{"compound": "triclinic LiCrBO3", "space_group": "P-1, triclinic", "method": "HSE06 hybrid DFT", "magnitude of the largest Cr magnetic moment within atomic spheres [μ_B]": 3.12}
{"compound": "Sr12Zn2Co6O25", "space_group": "C2/m", "method": "HSE06 hybrid DFT", "magnitude of the largest Co magnetic moment within atomic spheres [μ_B]": 2.92, "magnitude of the largest O magnetic moment within atomic spheres [μ_B]": 0.34}
{"compound": "monoclinic C7H14CuN4S2", "space_group": "P21, monoclinic", "method": "HSE06 hybrid DFT", "magnitude of the largest Cu magnetic moment within atomic spheres [μ_B]": 0.70}
{"compound": "triclinic La6SnO12", "space_group": "P-1, triclinic", "method": "HSE06 hybrid DFT", "magnitude of the largest O magnetic moment within atomic spheres [μ_B]": 0.47}
{"compound": "Rb3Ag2CoF9", "space_group": "C2/m", "method": "HSE06 hybrid DFT", "magnitude of the largest Co magnetic moment within atomic spheres [μ_B]": 3.18, "magnitude of the largest Ag magnetic moment within atomic spheres [μ_B]": 0.29, "magnitude of the largest F magnetic moment within atomic spheres [μ_B]": 0.19}
{"compound": "rhombohedral TlCeIn2Cl6", "space_group": "R3, rhombohedral", "method": "HSE06 hybrid DFT", "magnitude of the largest Ce magnetic moment within atomic spheres [μ_B]": 0.98}
{"compound": "triclinic PbVO(PO4)", "space_group": "P-1, triclinic", "method": "HSE06 hybrid DFT", "magnitude of the largest V magnetic moment within atomic spheres [μ_B]": 1.53}
{"compound": "Sr5V3O12(O2)", "space_group": "P63/m", "method": "HSE06 hybrid DFT", "magnitude of the largest O magnetic moment within atomic spheres [μ_B]": 0.34}
{"compound": "monoclinic BeMoF5", "space_group": "C2/c, monoclinic", "method": "HSE06 hybrid DFT", "magnitude of the largest Mo magnetic moment within atomic spheres [μ_B]": 1.76}
{"compound": "triclinic CuS2O7", "space_group": "P-1, triclinic", "method": "HSE06 hybrid DFT", "magnitude of the largest Cu magnetic moment within atomic spheres [μ_B]": 0.82}
{"compound": "rhombohedral CoMn4O8", "space_group": "R-3m, rhombohedral", "method": "HSE06 hybrid DFT", "magnitude of the largest Mn magnetic moment within atomic spheres [μ_B]": 4.30, "magnitude of the largest Co magnetic moment within atomic spheres [μ_B]": 2.59}
{"compound": "rhombohedral CaMoF6", "space_group": "R-3, rhombohedral", "method": "HSE06 hybrid DFT", "magnitude of the largest Mo magnetic moment within atomic spheres [μ_B]": 1.12}
{"compound": "monoclinic BiZnFeO5", "space_group": "P21/c, monoclinic", "method": "HSE06 hybrid DFT", "magnitude of the largest Fe magnetic moment within atomic spheres [μ_B]": 3.91, "magnitude of the largest O magnetic moment within atomic spheres [μ_B]": 0.18}
{"compound": "monoclinic BaMn2TiSi2O10", "space_group": "P21/m, monoclinic", "method": "HSE06 hybrid DFT", "magnitude of the largest Mn magnetic moment within atomic spheres [μ_B]": 3.76, "magnitude of the largest O magnetic moment within atomic spheres [μ_B]": 0.16}
{"compound": "güggenite (Cu2MgO3)", "experiment": "ordered moment 0.32 μB (for Cu)", "method": "HSE06 hybrid DFT", "magnitude of the largest Cu magnetic moment within atomic spheres [μ_B]": 0.70, "magnitude of the largest O magnetic moment within atomic spheres [μ_B]": 0.12}
{"compound": "monoclinic Fe(NH3)2PO4", "space_group": "P21/c, monoclinic", "method": "HSE06 hybrid DFT", "magnitude of the largest Fe magnetic moment within atomic spheres [μ_B]": 4.07}